First-principles data

HISS run on O vacancy with 2 added H atoms near the amorphous HfO2/amorphous In3GaZn2O8 interface, 0.0 Å into the amorphous HfO2 from interface 2 (remark: one site in one model; one charge is only metastable; the glass itself may hold the carrier; includes a wider rearrangement of the stack; the same calculation in HSE06 missed its lab check) finished: ε(+2/0) − E_VBM, a-In3GaZn2O8 = 3.95 eV
HSE06 hybrid DFT run on single oxygen vacancy flanked by 2 N that substitute for 2 O, near the interface of amorphous Al2O3 on amorphous In3GaZn2O8, 0.4 Å into the amorphous Al2O3 from interface 1 (remark: one site in one model; the glass itself may hold the carrier; a broken-symmetry spin state; this method missed its lab check) finished: ε(+2/+1) − E_VBM, a-In3GaZn2O8 = 0.92 eV